Simulation summary

According to r²SCAN+rVV10, one H2 molecule in non-crystalline MgSiO₃ (most stable site in a single supercell, center 2.13 Å from the nearest unperturbed host atom, shortest guest–host distance d(H–Mg) = 2.09 Å) (remark: not checked against measurements; a learned potential made the glass) has a gas insertion energy E_ins (w.r.t. the free gas, negative for binding) of -0.09 eV and a ZPE correction to the solution energy of 0.15 eV.
According to r2SCAN meta-GGA, the V_Al–Cl complex in tetragonal TiAl₃ (titanium trialuminide) [I4/mmm] (lowest-energy Al site, Cl coordinated by 4 Ti and 8 Al, vacancy formation energy included, Cl referenced to Cl₂ gas and Al to the pure element) (remark: not checked against measurements) has an energy of solution ΔE_sol (ZPE not included) of 1.30 eV and a dissolution energy including zero-point vibrational energy of 1.33 eV.
According to RPBE on rescaled r²SCAN geometries, the V_Al–B complex in tetragonal TiAl (titanium aluminide) [P4/mmm] (8 Ti and 4 Al around B, counting Al vacancy formation relative to pure Al, B chemical potential set by its α-rhombohedral phase) (remark: not checked against measurements; run without spin, though r2SCAN would give the crystal moments) has an energy of solution ΔE_sol (ZPE not included) of 1.74 eV.
According to r2SCAN meta-GGA, ruthenium on the tantalum site in hexagonal Ta₂AlC [P6₃/mmc] (remark: not checked against measurements) has a dissolution energy of Ru with elemental bulk Ru and Ta as reference states of 1.61 eV.
At the RPBE on rescaled r²SCAN geometries level, oxygen in an interstitial position in cubic Nb (niobium) [Im-3m] (energetically favored site, oxygen surrounded by 6 Nb, supplied by H₂O decomposition giving off H₂) (remark: the same calculation in r2SCAN missed its lab check on heats of solution) shows an energy of solution ΔE_sol (ZPE not included) of -1.04 eV and a zero-point-corrected dissolution energy (zero-point term from r²SCAN) of -1.25 eV.
According to r²SCAN on r²SCAN+rVV10 geometries, one Kr atom in amorphous SiBCN with 8% H (modelled as Si28B24N54C8H10) (at one cell's lowest site, centred 2.92 Å from the nearest atom of the undisturbed glass, closest contact Kr to H 2.93 Å) (remark: not checked against measurements; the glass is a bond-switching model) has a gas insertion energy E_ins (w.r.t. the free gas, negative for binding) of -0.16 eV.
At the r2SCAN meta-GGA level, an extra barium atom in fluorosilicate glass (SiOF) with F content of 7% (charge state 0, averaged over the lowest-energy site in each cell) (remark: not checked against measurements; the glass is a bond-switching model) shows an E_sol (ref. bulk Ba) of -1.00 eV and a solution energy referenced to the isolated Ba atom of -3.01 eV.
According to RPBE on r²SCAN geometries, tantalum on the titanium site in orthorhombic TiSi₂ (titanium disilicide) [Fddd] (remark: not checked against measurements) has a dissolution energy of Ta with elemental bulk Ta and Ti as reference states of 0.12 eV.
At the optB86b-vdW on r²SCAN geometries level, aluminum on the tungsten site in trigonal W₂C (ditungsten carbide) [P-31m] (chemical potentials bounded by the elemental phases or spontaneous vacancy formation, competing compounds not considered) (remark: not checked against measurements) shows a dissolution energy of Al from bulk Al (W-rich) of 0.20 eV and a dissolution energy of Al from bulk Al (C-rich) of 0.12 eV.
At the r2SCAN meta-GGA level, Cu on Ti's site in Ti2N [P42/mnm] (remark: not checked against measurements) shows a dissolution energy of Cu with elemental bulk Cu and Ti as reference states of 3.29 eV.
At the PBEsol on r²SCAN geometries level, an K atom dissolved interstitially in amorphous In₂O₃ (q = +1 e, Fermi level in mid-gap, arithmetic mean over the global-minimum sites of the cells) (remark: not checked against measurements; a learned potential made the glass) shows an E_sol (ref. bulk K) of -1.76 eV and a solution energy referenced to the isolated K atom of -2.69 eV.
At the PBE0-D3(BJ) on r²SCAN+rVV10 geometries level, one Kr atom in amorphous SiCN:H with a hydrogen content of 21 at.% (simulation cell Si₄₆N₃₂C₂₆H₂₈) (most stable site in a single supercell, center 1.69 Å from the nearest unperturbed host atom, shortest guest–host distance d(Kr–H) = 2.55 Å) (remark: not checked against measurements; the glass is a bond-switching model; bonds of the glass change; counted from a lower form of the glass) shows a gas insertion energy E_ins (w.r.t. the free gas, negative for binding) of -0.30 eV.
At the r2SCAN meta-GGA level, an Si atom dissolved interstitially in amorphous Ta₄N₅ (inserted into the largest voids, then relaxed, average over sites) (remark: not checked against measurements; a learned potential made the glass; the glass settled further at some sites) shows an E_sol (ref. bulk Si) of 0.55 eV.
At the rev-vdW-DF2 on r²SCAN+rVV10 geometries level, one Cl2 molecule in fluorosilicate glass (SiOF) with 7% F (modelled as Si36F8O68) (at one cell's lowest site, centred 2.8 Å from the nearest atom of the undisturbed glass, closest contact Cl to O 2.82 Å) (remark: not checked against measurements; the glass is a bond-switching model) shows a gas insertion energy E_ins (w.r.t. the free gas, negative for binding) of -0.39 eV.
According to DD-PBE0 on r²SCAN geometries, an extra Sn atom in amorphous Si3N4 (charge +4, Fermi level at mid-gap, mean over cells' lowest sites) (remark: not checked against measurements; a learned potential made the glass; charge or spin leaves the guest in some cells; an electronic state is unsure; the guest binds to a flaw of the glass in some cells; this method may prefer other sites) has a solution energy referenced to the isolated Sn atom of 3.25 eV.
At the PBEsol on r²SCAN geometries level, an Ru atom dissolved interstitially in amorphous Y₂Si₂O₇ (q = +4 e, Fermi level in mid-gap, arithmetic mean over the global-minimum sites of the cells) (remark: not checked against measurements; a learned potential made the glass) shows an E_sol (ref. bulk Ru) of 6.07 eV and a solution energy referenced to the isolated Ru atom of -1.70 eV.
At the PBEsol on r²SCAN geometries level, an Cu atom dissolved interstitially in amorphous ZnSnO₃ (q = +1 e, Fermi level in mid-gap, arithmetic mean over the global-minimum sites of the cells) (remark: not checked against measurements; a learned potential made the glass) shows an E_sol (ref. bulk Cu) of -0.39 eV and a solution energy referenced to the isolated Cu atom of -4.47 eV.
At the r²SCAN on r²SCAN+rVV10 geometries level, one CO molecule in amorphous SiO2 of low density (at one cell's lowest site, centred 3.05 Å from the nearest atom of the undisturbed glass, closest contact C to O 2.93 Å) (remark: not checked against measurements; the glass is a bond-switching model) shows a gas insertion energy E_ins (w.r.t. the free gas, negative for binding) of -0.07 eV.
At the optB86b-vdW on r²SCAN geometries level, germanium on the tantalum site in cubic TaC (tantalum carbide) [Fm-3m] (remark: not checked against measurements) shows a dissolution energy of Ge with elemental bulk Ge and Ta as reference states of 4.56 eV.
At the r2SCAN meta-GGA level, Pt on N's site in ZrN [Fm-3m] (remark: not checked against measurements) shows a defect formation energy of dissolved Pt, chemical potentials set by bulk Pt and N₂ of 5.68 eV.
At the r²SCAN+rVV10 on r²SCAN geometries level, an added Ni atom in a-SiCN:H (H content 39 at.%) (q = +3 e, Fermi level in mid-gap, arithmetic mean over the global-minimum sites of the cells) (remark: not checked against measurements; the glass is a bond-switching model; charge or spin leaves the guest in some cells; the glass settled further in some cells) shows an E_sol (ref. bulk Ni) of 7.08 eV and a solution energy referenced to the isolated Ni atom of 2.24 eV.
According to PBE0-D3(BJ) on r²SCAN+rVV10 geometries, one Ar atom in amorphous SiOCN (hydrogen content 11 at.%, cell composition Si₄₀O₄₀N₁₈C₁₀H₁₄) (most stable site in a single supercell, center 2.72 Å from the nearest unperturbed host atom, shortest guest–host distance d(Ar–H) = 2.73 Å) (remark: not checked against measurements; the glass is a bond-switching model) has a gas insertion energy E_ins (w.r.t. the free gas, negative for binding) of -0.25 eV.
According to RPBE on r²SCAN geometries, Li on Ni's site in NiAl [Pm-3m] (remark: not checked against measurements) has a dissolution energy of Li with elemental bulk Li and Ni as reference states of 0.90 eV.
According to r2SCAN meta-GGA, an added Ge atom in a-SiCN:H (H content 39 at.%) (q = +2 e, Fermi level in mid-gap, arithmetic mean over the global-minimum sites of the cells) (remark: not checked against measurements; the glass is a bond-switching model) has an E_sol (ref. bulk Ge) of 3.93 eV and a solution energy referenced to the isolated Ge atom of 0.05 eV.